We ran r2SCAN on LiMgH3 in R-3 and found that its calculated density is 1.19 g cm⁻³, its decomposition energy (negative if stable) is 19 meV per atom and its cohesive energy (E_coh) is 2.39 eV per atom. When CsBaSb in Pnma, #62 is calculated with HSE06, the computed lowest direct bandgap is 1.89 eV.